Calculated properties

We ran PBEsol on HSE06 geometries on Be on Al's site next to S on N's site in wurtzite AlN [P63mc] (charge +1, spin 1/2, about Cs symmetry, nucleus: Al with 4 N at 1.89 to 1.90 Å, 2.85 Å from the atom with the most spin) and found that its quadrupole coupling eQVzz/h of ²⁷Al is 1.47 MHz and its net spin on the atom (in its Voronoi cell) is -0.002 electrons.
We ran PBEsol on HSE06 geometries on N on O's site next to Si on Al's site in alpha-Al2O3 [R-3c] (charge +1, spin 1/2, about C1 symmetry, nucleus: Al with 5 O at 1.82 to 1.99 Å and 1 N at 2.16 Å, 2.16 Å from the atom with the most spin) and found that its quadrupole coupling eQVzz/h of ²⁷Al is 3.57 MHz and its net spin on the atom (in its Voronoi cell) is 0.014 electrons.